Computed values

formula & system & functional & remark & initial-state contribution to the O 1s binding energy shift from the average over O atoms in the defect-free film [eV] & O 1s BE shift (initial state only, same atom, defective minus pristine) [eV] \\
\hline
a-InGaZnO$_{4}$ obtained at a quenching rate of 3 K ps⁻¹ & O atom (bonded to 3 In and 1 Ga; 2.60 Å from the defect) at an O vacancy holding one H (charge +1; as H on metal; the missing O was bonded to 2 In, 1 Ga and 1 Zn; nearest metals In at 2.1 Å, Zn at 2.2 Å, Ga at 2.2 Å, In at 2.8 Å and Ga at 3.3 Å) & r2SCAN meta-GGA & not checked against measurements; a learned potential made the glass; includes a lasting rearrangement of the glass; without the cell's charged background, about 0.2 eV higher per unit of positive charge; with the core hole its sign may differ & 0.58 & 0.17 \\